rhombohedral yttrium selenide (Y<sub>2</sub>Se<sub>3</sub>) (R-3c, No. 167)
functional: r2SCAN+rVV10
calculated energy gap: 2.36 eV